Compound & Symmetry & Case & Method & Remark & WF [eV] \\
\hline
PtCoGe & P3m1 & (11-20) surface, 6.1 Å film & hybrid DFT (HSE06) & doubtful & 4.8 \\
trigonal Sr$_2$CaAg$_3$ & P$\bar{3}$m1, No. 164 & (11$\bar{2}$0) surface, 8.0 Å thin film & DFT-PBEsol & - & 2.7 \\
tetragonal Rh$_4$Ni$_3$Ge & I4/mmm, No. 139 & (100) surface, 3.8 Å thin film & vdW-DF-C09 & - & 4.9 \\
tetragonal BaRuIrGe$_2$ & I$\bar{4}$m2, No. 119 & (100) surface, 4.3 Å thin film & HISS & - & 4.1 \\
tetragonal Sc$_2$RuBi & P4/mmm, No. 123 & (110) surface, 6.9 Å thin film & hybrid DFT (HSE06) & - & 3.7 \\
rhombohedral Ni$_2$CuAl$_2$ & R3m, No. 160 & (11$\bar{2}$0) surface, 8.0 Å thin film & DFT (LDA) & - & 4.5 \\
hexagonal Mg$_3$Y$_3$CuGe$_2$ & P$\bar{6}$2m, No. 189 & (10$\bar{1}$0) surface, 6.2 Å thin film & WC & - & 2.6 \\
TaCu$_5$ & - & slab model of the (101) surface, thickness ≈ 10 Å, indexed as {301} in the underlying tetragonal cell, Pt substituted for the outermost Cu & DFT (r2SCAN) & - & 5.0 \\
rhombohedral Zr$_4$C$_3$P & R$\bar{3}$m, No. 166 & (11$\bar{2}$0) surface, 8.4 Å thin film & r2SCAN+SOC & - & 3.7 \\
Pd2CuIn & I4/mmm & (100) surface, 4.1 Å film & DFT (r2SCAN) & doubtful & 4.6 \\
cubic Mn$_3$Ge & Pm$\bar{3}$m, No. 221 & (311) surface, 4.3 Å thin film & optPBE-vdW & doubtful & 4.4 \\
monoclinic Ba$_2$CaTaO$_6$ & C2/m, No. 12 & (010) surface, 11.9 Å thin film & hybrid DFT (HSE06) & - & 6.3 \\
tetragonal MgTaRh$_2$ & P4/mmm, No. 123 & (110) surface, 4.3 Å thin film & PBEsol+SOC & - & 4.3 \\
NbMoSe3Te & Pmn21 & sheet, 2 layers & HSE06+D3(BJ) & doubtful & 5.7 \\
tetragonal TaCo$_3$ & I4/mmm, No. 139 & (100) surface, 7.2 Å thin film & DFT (r2SCAN) & - & 4.3 \\
KZrTe2 & - & (11-20) film, about 8 Å thick (on the ordered crystal's own axes), with Rb for the outermost K & DFT (r2SCAN) & - & 3.1 \\
orthorhombic Hf$_4$RhPd & Cmmm, No. 65 & (010) surface, 10.5 Å thin film & hybrid DFT (HSE06) & - & 4.2 \\
monoclinic InAlPSb & P2$_1$/m, No. 11 & (010) surface, 9.9 Å thin film & hybrid DFT (HSE06) & - & 4.5 \\
Ca$_2$RhZn$_3$ & - & slab model of the (10$\bar{1}$0) surface, film thickness ~9 Å, plane indexed on the ordered lattice, Ba replacing the outermost Ca atoms & optB88-vdW & - & 2.1 \\
monoclinic Fe$_2$Hf$_3$Si$_4$ & C2/m, No. 12 & (010) surface, 3.9 Å thin film & hybrid DFT (HSE06) & - & 4.3 \\
SrPd2Al & R-3m & (11-20) surface, 8.7 Å film & DFT-PBEsol & - & 3.7 \\
tetragonal InAl$_8$ & I4/mmm, No. 139 & (001) surface, 8.0 Å thin film & r2SCAN+SOC & - & 4.3 \\
hexagonal Ca$_3$NiAl$_3$Si$_2$ & P$\bar{6}$2m, No. 189 & (10$\bar{1}$0) surface, 17.7 Å thin film & DFT (r2SCAN) & - & 3.0 \\
hexagonal TiPd$_2$In & P6$_3$/mmc, No. 194 & (10$\bar{1}$0) surface, 11.4 Å thin film & r2SCAN+SOC & - & 4.5 \\
ScVB$_4$ & - & slab model of the (11$\bar{2}$0) surface, ≈8 Å thick, Sc → Y substitution at the outermost Sc sites & DFT-PBEsol & - & 3.9 \\
orthorhombic TiMo$_{11}$ & Cmmm, No. 65 & (010) surface, 13.2 Å thin film & hybrid DFT (HSE06) & - & 4.6 \\
Mn$_2$Ga$_2$Se$_5$ & - & silicon incorporated on the gallium sublattice in a sheet, doped with 25% silicon & DFT (LDA) & not the ground state; doubtful & 4.0 \\
orthorhombic BaAgSi & Immm, No. 71 & (100) surface, 8.9 Å thin film & hybrid DFT (HSE06) & - & 3.0 \\
tetragonal YbFe$_4$Ge$_2$ & P4$_2$/mnm, No. 136 & (100) surface, 10.6 Å thin film & hybrid DFT (HSE06) & doubtful & 4.5 \\
tetragonal Y$_4$ScCu$_5$ & P4/mmm, No. 123 & (110) surface, 7.2 Å thin film & HSE12 & - & 3.2 \\
hexagonal Mg$_3$Y$_3$Cu$_2$Ga & P$\bar{6}$2m, No. 189 & (10$\bar{1}$0) surface, 12.9 Å thin film & r2SCAN+D3(BJ)-ATM & - & 3.2 \\
monoclinic TaWMoSe$_6$ & Cm, No. 8 & two-dimensional crystal, thickness 1 layer & r2SCAN+D3(BJ) & - & 5.4 \\